Computed values

trigonal Hf3ZrIn2C2 [No. 156] / MS-B86bl / average DOS within approximately ±0.2 eV of the Fermi level 0.254 states/eV per atom
tetragonal CuPO2 [No. 122], on the lattice of CuBO2 / DFT-LDA / average DOS within approximately ±0.2 eV of the Fermi level 0.362 states/eV per atom
MnCoTe [F-43m], -1.5% uniaxial strain along [111] / TPSS / average DOS within approximately ±0.2 eV of the Fermi level 0.430 states/eV per atom / mean Fermi velocity ⟨vF⟩ 4.543 10⁵ m/s / DOS spin polarization near EF 99.89 % / largest on-site spin moment 3.576 Bohr magnetons
MgAuPdZn [F-43m] / HSE / average DOS within approximately ±0.2 eV of the Fermi level 0.266 states/eV per atom / mean Fermi velocity ⟨vF⟩ 13.03 10⁵ m/s